| Compound | System | Method | Remark | Result |
|---|---|---|---|---|
| amorphous HfO2 with 6.7 OH per nm² | reaction O-[C3H9Si]* + ZrCp(NMe2)3 → O-Zr(C5H5)(NMe2)2* + [C3H9Si]NMe2 (ZrCp(NMe2)3 = (cyclopentadienyl)tris(dimethylamido)zirconium) at a full inhibitor layer of (dimethylamino)trimethylsilane (bound by SiMe3(NMe2) + H* → SiC3H9* + C2H7N; 2.5 per nm²), 1.19 nm² cell, gas at 10 Pa | transition-state theory on rev-vdW-DF2//r2SCAN+rVV10 | not checked against measurements; a higher saddle may lie on the way; from a constrained structure, not a true saddle; one patch of a glass that a learned potential made; with estimated vibrations | log10 of the rate constant of the reaction from the adsorbed state in s⁻¹ (250 °C) -18.2 |
| bare Cu(100) | reaction MoCl5 → MoCl4* + Cl* at a full inhibitor layer of butanethiol (bound by BuSH → C4H9S* + ½ H2; 5.9 per nm²), 1.01 nm² cell | rev-vdW-DF2//r2SCAN+rVV10 | not checked against measurements; a product has no bond to the surface, and might desorb | reaction energy (from the separated reactants to the adsorbed products) -0.36 eV |
| bare TiN(100) surface | reaction Cu(dmap)2 → Cu(dmap)* + dmap* (Cu(dmap)2 = bis(1-dimethylamino-2-propoxo)copper) at a full inhibitor layer of aniline (bound by aniline → C6H6N* + ½ H2; 4.5 per nm²), lateral cell area 1.78 nm², under 10 Pa of gas | transition-state theory on r2SCAN+rVV10 | not checked against measurements; a surface atom is drawn up, over an unknown barrier; from a constrained structure, not a true saddle; with estimated vibrations | log10 of the reaction probability per collision (250 °C) -45.2 |
| bare W(110) | reaction Mo(CO)6 → Mo(CO)5* + CO* at a full inhibitor layer of (dimethylamino)dimethyl(octyl)silane (bound by SiMe2(nOct)(NMe2) → SiC11H26N* + CH3*; 1.3 per nm²), 1.48 nm² cell | r2SCAN+rVV10 | not checked against measurements; the inhibitors move aside, over an unknown barrier; the top may be a constrained point on the way into the layer | transition-state energy (relative to the separated reactants) -0.15 eV; shift of the transition-state energy by the inhibitor (inhibited less uninhibited surface, each at its best site) 5.46 eV |
| Ru(0001) (clean surface) | tetrakis(dimethylamido)hafnium adsorbed on a full inhibitor layer of pentanenitrile (bound by BuCN → C5H8N* + ½ H2; 2.5 per nm²), in-plane cell area 1.57 nm² | r2SCAN+rVV10 | not checked against measurements | molecular adsorption energy (negative if bound) -0.87 eV |
| methylated a-SiO$_2$ slab modeling SiOCH, bearing 2.8 Si-CH$_3$ groups and 1.4 OH groups per nm² | hydridodimethylaluminium adsorbed on a full inhibitor layer of (dimethylamino)trimethylsilane (bound by SiMe3(NMe2) + H* → SiC3H9* + C2H7N; 0.7 per nm²), in-plane cell area 1.45 nm² | transition-state theory on optB88-vdW//r2SCAN+rVV10 | not checked against measurements; one patch of a glass that a learned potential made; the slab may have a lower form; with estimated vibrations | Arrhenius activation energy of molecular desorption (250 °C) 0.87 eV; log10 of the rate constant of molecular desorption in s⁻¹ (150 °C) 8.7; log10 of the rate constant of molecular desorption in s⁻¹ (250 °C) 10.6; log10 of the rate constant of molecular desorption in s⁻¹ (350 °C) 12.0 |